- langasite-type La₃Zn₃Ge₂SbO₁₄: DFT-HSE06 calculated energy gap 4.84 eV
- ScSbSe (P4/nmm): r2SCAN+rVV10 bulk modulus B 62 GPa
- BaPbTeO₆ (P312): Boltzmann equation in the hybrid HSE06 coherence (tunnelling) conductivity normalised to total κ_L at room temperature (HSE06 + BTE) 2.72 %, anisotropy factor κ_lat(max)/κ_lat(min) at room temperature from the BTE with the HSE06 hybrid functional 1.80, smallest eigenvalue of κ_lat (HSE06, phonon BTE, T = 300 K) 2.84 W/(m K), mean fractional phonon linewidth ⟨Γ/ω⟩ at room temperature from HSE06 1.6 %, HSE06 lattice thermal conductivity κ_lat at room temperature, averaged over x, y and z 4.36 W/(m K)
- Zr2SnN (P63/mmc): DFT-PBEsol V/N 16.9 A^3/atom
- CaMg₅Bi₄ (P-3m1): r2SCAN+rVV10 ρ_calc 5.78 g/cc, energy relative to competing phases 1 meV/atom, atomization energy per atom 2.65 eV/atom
- TlBa₂RuO₆ (C2/m): DFT-r2SCAN total magnetic moment per atom 0.00 μB per atom
- Cs₂SnP₂ (Ibam), gap: HSE06, wavelength: 589, thickness: 500: r2SCAN with independent particles and HSE06's gap, where absorption reaches 1 per μm (remark: by direct transitions alone, 0.37 eV above the indirect gap) photon energy at which the absorption coefficient reaches 1 μm⁻¹ 2.52 eV
- BiBO₃ (P2₁/c): DFT-r2SCAN electronic part of the relative permittivity at the r²SCAN level 4.20
- ScZrRhSi₂ (C2/m): DFT-r2SCAN shear modulus G 91 GPa, modulus of elasticity 228 GPa
- VO (Pmmn), (010) surface: DFT-r2SCAN γ_surf 1.41 J/m^2
- MnFeCo₆ (Amm2): r2SCAN+DMFT at 600 K with a fixed double counting, paramagnetic, from the conductivity under 0.5 eV plasma energy ħω_p from σ_1(ω) below 0.5 eV in dynamical mean-field theory 5.40 eV
- WMo (Fd-3m): the bands' velocities (r2SCAN, with PBEsol's spin-orbit correction) unscreened plasma frequency (r2SCAN, spin-orbit corrected where applicable) 6.88 eV
- Pt₅B₂ (C2/c): DFT-PBEsol ρ_calc 17.92 g/cc, energy relative to competing phases 29 meV/atom, DOS at the Fermi level 0.39 per eV per atom
- TiTeS (P3m1): r2SCAN+rVV10 average interband ε_2 from 800 to 2500 nm 23.0, average C_abs/V of a small sphere in water (λ = 700–1350 nm) 5.2 μm² per μm³, average C_abs/V of a small sphere in water (λ = 400–700 nm) 16.9 μm² per μm³
- SrCu₃O₄ (Cmmm): r2SCAN+U heat of formation -1.38 eV/atom
- Mg₄CdSe₅ (P3m1): r2SCAN+rVV10 with the gap of HSE06, with independent particles extinction coefficient κ of the film at a wavelength of 633 nm 0.00, film refractive index at 633 nm 2.24